Task: estimate the GGA-PBEsol result for the neutral O interstitial (Oᵢ) in Ti₅V₈ (space group R-3m, No. 166) (52-atom supercell, Ti-rich conditions).
Answer: formation energy -5.01 eV